{"formula": "monoclinic Ge2 Ir2 Pb1 Sn3", "sg": "P2₁/c", "xc": "r²SCAN", "shear modulus G [GPa]": 39, "elastic modulus [GPa]": 101}
{"formula": "cubic As1 P1 Pt1", "sg": "P2₁3", "xc": "r²SCAN", "shear modulus G [GPa]": 115, "elastic modulus [GPa]": 282}
{"formula": "Ta3O2", "sg": "Aem2", "xc": "r2SCAN+rVV10", "shear modulus G [GPa]": 100, "elastic modulus [GPa]": 258}
{"formula": "monoclinic Ni1 Pt3 Si4", "sg": "P2₁/m", "xc": "r²SCAN", "shear modulus G [GPa]": 84, "elastic modulus [GPa]": 220}
{"formula": "monoclinic O33 Ta13", "sg": "P2/m", "xc": "r²SCAN", "shear modulus G [GPa]": 88, "elastic modulus [GPa]": 230}
{"formula": "rhombohedral F9 Nb1 Se1", "sg": "R3", "xc": "r2SCAN+rVV10", "shear modulus G [GPa]": 8, "elastic modulus [GPa]": 21}
{"formula": "orthorhombic N1 Sc1 Ti1", "sg": "Cmmm", "xc": "r²SCAN", "shear modulus G [GPa]": 109, "elastic modulus [GPa]": 270}
{"formula": "Ag4MoO5", "sg": "I-4", "xc": "r2SCAN+U", "shear modulus G [GPa]": 7, "elastic modulus [GPa]": 19}